Computed values

Calculations on La2Pt8Sn (space group Amm2, no. 38) with r²SCAN yield a cell volume per atom of 19.9 Å^3/atom. With r²SCAN+rVV10, we obtain for Na3Cr2VTe6 (space group C2/m) a cell volume per atom of 25.9 Å^3/atom. Calculations on Tl2CdCl4 (space group Pbam, no. 55) with r²SCAN+rVV10 yield a cell volume per atom of 28.0 Å^3/atom. Calculations on Sr3PtAg3 (space group C2/m, no. 12) with r²SCAN yield a cell volume per atom of 28.6 Å^3/atom.